Crystal & Space group & Theory & Remark & Energy of mixing from AuAg2 and CuAg2 in the Immm structure [meV/atom] \\
\hline
CuAu3Ag8 & C2/m & SOGGA & doubtful: the cell and its end members may not have kept one structure & 6.305 \\